First-principles data

With PET-OMat-S (machine-learned potential), we obtain for ordered Cd0.4Zn0.6Te0.1S0.3Se0.6 in #6 a bulk modulus B_0 of 51 GPa.
With PET-OMat-S (machine-learned potential), we obtain for Zr3Te2Se in #63 a bulk modulus B_0 of 95 GPa.